First-principles data

Task: estimate the r2SCAN+rVV10 result for a-Si$_{0.7}$Mg$_{0.3}$O$_{0.523}$N$_{0.785}$ (remark: a learned potential made the glass; this method failed its lab check; its conductivities tend to be low).
Answer: Allen-Feldman thermal conductivity (100 K) 0.498 W/(m K), Allen-Feldman thermal conductivity (150 K) 0.776 W/(m K), Allen-Feldman thermal conductivity (200 K) 0.981 W/(m K), Allen-Feldman thermal conductivity (250 K) 1.13 W/(m K), Allen-Feldman thermal conductivity (400 K) 1.39 W/(m K) and Allen-Feldman thermal conductivity (500 K) 1.47 W/(m K)